HfO2 (space group Pca21), interstitial O, charge +1, spin 1/2, about C1 symmetry, nucleus: O with 4 Hf at 2.13 to 2.30 Å, 2.54 Å from the atom with the most spin by HSE06 hybrid DFT (remark: this charge is never the stable one; the electron may be partly the host's own) → ¹⁷O hyperfine coupling (Axx + Ayy + Azz)/3 -3.60 MHz, anisotropic ¹⁷O hyperfine coupling constant b (A∥ = a + 2b) -2.81 MHz, electric quadrupole interaction constant eQV_zz/h of O-17 -1.28 MHz, asymmetry parameter of the electric-field-gradient (EFG) tensor 0.55, Voronoi spin population of the atom 0.014 electrons, spin-up minus spin-down s occupation in the atom's PAW sphere 0.001 electrons
alpha-aluminium oxide, substitutional Mg impurity at the Al site complexed with an Al vacancy defect, charge -1, spin 1/2, about C1 symmetry, nucleus: O with 3 Al at 1.86 to 1.92 Å, with the most spin by r2SCAN on HSE06 geometries (remark: the ground state is unsure; in a test radical the isotropic part was over 25% off the all-electron value) → ¹⁷O hyperfine coupling (Axx + Ayy + Azz)/3 -91.5 MHz, anisotropic ¹⁷O hyperfine coupling constant b (A∥ = a + 2b) -111 MHz